DFT results

Sc4SeS5 [C2/m] by derived from HSE06, and from the study of doping limits (r²SCAN, against HSE06's band edges) => energy difference between the n-type and p-type doping limits 1.11 eV